Computed values

Task: estimate the r2SCAN result for Al$_{5}$B$_{2}$P$_{2}$As$_{5}$ (No. 160) ((0001)-plane biaxial strain: +1%).
Answer: calculated smallest valence-to-conduction band gap at the same k-point 0.588 eV